CoPt2Ni2Si4 (space group P3m1, no. 156), uniaxial strain ε = -0.5% along [0001] by PBE -> average DOS within approximately ±0.2 eV of the Fermi level 0.490 states/eV per atom, strain energy per atom 0.173 meV per atom, axial stress under uniaxial loading (tensile positive) -0.612 GPa
NiMo2 (space group Fm-3m) by LDA -> average DOS within approximately ±0.2 eV of the Fermi level 1.292 states/eV per atom
Ta2Si (space group I4/mcm, no. 140), biaxially strained by +1.5% in the (001) plane by PBE -> average DOS within approximately ±0.2 eV of the Fermi level 0.561 states/eV per atom
HfVSi (space group F-43m, no. 216) by PBE -> average DOS within approximately ±0.2 eV of the Fermi level 1.202 states/eV per atom, average v_F 2.924 10⁵ m/s, spin polarization ratio near the Fermi energy 15.67 %, maximum site-projected spin moment 2.335 μ_B, ħω_p (directional average) 4.276 eV, orientation-averaged ρλ product 9.319 10⁻¹⁶ Ω m²
MnFe2Au (space group Pmm2) by PBE (remark: not the ground state) -> average DOS within approximately ±0.2 eV of the Fermi level 0.883 states/eV per atom, average v_F 2.807 10⁵ m/s, spin polarization ratio near the Fermi energy -46.65 %, maximum site-projected spin moment 3.440 μ_B
Si5C3 (space group Pm, no. 6), uniaxial strain ε = +1% along [100] by GFN1-xTB (tight binding) -> average DOS within approximately ±0.2 eV of the Fermi level 0.126 states/eV per atom, strain energy per atom 1.009 meV per atom, axial stress under uniaxial loading (tensile positive) 2.241 GPa
TlBiCr2O6 (space group Pmm2, no. 25), in the unit cell of TlBiMo2O6 by PBEsol -> average DOS within approximately ±0.2 eV of the Fermi level 0.480 states/eV per atom, spin polarization ratio near the Fermi energy 99.55 %, maximum site-projected spin moment 2.076 μ_B
Mo2Nb2Se3Te5, 2D slab by r2SCAN -> average DOS within approximately ±0.2 eV of the Fermi level 0.406 states/eV per atom
HfTi2TaSi4 (space group Pmmm, no. 47), 16 GPa by PBEsol -> average DOS within approximately ±0.2 eV of the Fermi level 0.488 states/eV per atom
Ta2Nb3P5 (space group Immm) by PBEsol -> average DOS within approximately ±0.2 eV of the Fermi level 0.628 states/eV per atom
HgSnNP (space group P-6m2, no. 187) by LDA -> average DOS within approximately ±0.2 eV of the Fermi level 0.705 states/eV per atom, average v_F 3.657 10⁵ m/s
Li4Ag2ZnGe (space group R3m, no. 160) by PBEsol -> average DOS within approximately ±0.2 eV of the Fermi level 0.255 states/eV per atom
Hf3Nb3SnSb (space group R3, no. 146) by PBE -> average DOS within approximately ±0.2 eV of the Fermi level 1.246 states/eV per atom
Zr3Ti3Hg2 (space group R32, no. 155), biaxially strained by -1% in the (10-10) plane by rSCAN -> average DOS within approximately ±0.2 eV of the Fermi level 0.665 states/eV per atom
rock-salt TaC, +3% strain along [001], no Poisson relaxation by revPBE -> average DOS within approximately ±0.2 eV of the Fermi level 0.335 states/eV per atom, average v_F 9.082 10⁵ m/s, axial stress under uniaxial loading (tensile positive) 18.20 GPa
rhombohedral BiFeO3 (space group R3c) by LDA (remark: not the ground state) -> average DOS within approximately ±0.2 eV of the Fermi level 0.779 states/eV per atom, spin polarization ratio near the Fermi energy -55.30 %, maximum site-projected spin moment 3.330 μ_B [experiment: ordered moment 3.8 μB (for Fe, approximate)]
AgInTe2 (space group R3m, no. 160), biaxially strained by +1.6% in the (11-20) plane by PBE+D3 -> average DOS within approximately ±0.2 eV of the Fermi level 0.186 states/eV per atom, average v_F 3.391 10⁵ m/s, strain energy per atom 2.493 meV per atom, ⟨σ_∥⟩ (tension positive) 0.755 GPa
TaNb4C5 (space group Amm2, no. 38), in the unit cell of TaNb4N5 by r2SCAN -> average DOS within approximately ±0.2 eV of the Fermi level 0.702 states/eV per atom
TiPt3Si3Ge (space group Pm), +1% uniaxial strain along [010] by PBEsol -> average DOS within approximately ±0.2 eV of the Fermi level 0.551 states/eV per atom, strain energy per atom 0.516 meV per atom, axial stress under uniaxial loading (tensile positive) 1.123 GPa
CdZn2As2 (space group P-42m, no. 111) by PBE+D3(BJ) (remark: doubtful) -> average DOS within approximately ±0.2 eV of the Fermi level 0.158 states/eV per atom
MnFeCo3Ni3 (space group R-3m, no. 166), biaxially strained by +1.6% in the (0001) plane by PBEsol -> average DOS within approximately ±0.2 eV of the Fermi level 1.197 states/eV per atom, spin polarization ratio near the Fermi energy -20.65 %, maximum site-projected spin moment 2.762 μ_B, ⟨σ_∥⟩ (tension positive) 7.032 GPa
cubic VN by r2SCAN+rVV10 -> average DOS within approximately ±0.2 eV of the Fermi level 0.828 states/eV per atom, average v_F 4.465 10⁵ m/s
Ru5Ir (space group P-6m2, no. 187) by TPSS -> average DOS within approximately ±0.2 eV of the Fermi level 0.812 states/eV per atom
NdVO3 (space group Pm-3m, no. 221), in the unit cell of NdCrO3 by PBEsol -> average DOS within approximately ±0.2 eV of the Fermi level 1.518 states/eV per atom, spin polarization ratio near the Fermi energy 73.93 %, maximum site-projected spin moment 3.169 μ_B
TaCrAlC (space group P6_3mc, no. 186) by r2SCAN -> average DOS within approximately ±0.2 eV of the Fermi level 0.507 states/eV per atom
RuRhAl (space group Pmmm, no. 47) by r2SCAN -> average DOS within approximately ±0.2 eV of the Fermi level 1.232 states/eV per atom, average v_F 3.111 10⁵ m/s, maximum site-projected spin moment 0.023 μ_B
CeB6 (space group Pm-3m, no. 221) by PBEsol (remark: doubtful) -> average DOS within approximately ±0.2 eV of the Fermi level 0.719 states/eV per atom, spin polarization ratio near the Fermi energy 55.93 %
CrAlB3 (space group Cm), -3% biaxial strain in the (001) plane by PW91 (remark: doubtful) -> average DOS within approximately ±0.2 eV of the Fermi level 0.176 states/eV per atom
Ga2NSb (space group P-4m2) by PBEsol -> average DOS within approximately ±0.2 eV of the Fermi level 0.454 states/eV per atom, average v_F 6.327 10⁵ m/s
PdCo2Ni (space group P2_1/m, no. 11) by vdW-DF -> average DOS within approximately ±0.2 eV of the Fermi level 0.952 states/eV per atom, spin polarization ratio near the Fermi energy -70.02 %, maximum site-projected spin moment 1.722 μ_B
KRbCr2O3 (space group R-3m), at 3 GPa by r2SCAN -> average DOS within approximately ±0.2 eV of the Fermi level 0.374 states/eV per atom, spin polarization ratio near the Fermi energy 70.45 %, maximum site-projected spin moment 2.561 μ_B
MoFeB2 (space group Pmc21), on the lattice of CrFeB2 by RPBE -> average DOS within approximately ±0.2 eV of the Fermi level 0.568 states/eV per atom, spin polarization ratio near the Fermi energy -36.10 %, maximum site-projected spin moment 1.304 μ_B